The (10-10) surface plane of hexagonal Ir2Cr (P-62m, No. 189) (6.2 Å thin film) was studied in PBEsol, where its net magnetic moment μ equals 0.40 μ_B/atom.